Computed values

compound  symmetry  method  remark  PuB2C–LaB2C mixing energy (R-3m endmembers as reference) [meV atom⁻¹]
La2PuB6C3  No. 166  HSE  not the ground state; doubtful: it includes the strain energy of another functional's geometry  15.58